Computed values

With r2SCAN+rVV10, we obtain for a (111̄)-oriented alpha-AgSbS₂ surface (C2/c) a surface energy of 0.45 J/m2.

Calculations on the (301) face of Ta₈W intermetallic (I4/mmm) with r2SCAN+rVV10 yield a surface energy of 2.96 J/m2.

Calculations on the (101̄7) face of neodymium titanium tin oxide Nd₄TiSn₃O₁₄ (R3̄m) with r²SCAN (remark: may be polar) yield a surface energy of 1.45 J/m2.

Calculations on the (100) face of copper mercury telluride CuHg₂Te₃ (Imm2) with r2SCAN+rVV10 yield a surface energy of 0.39 J/m2.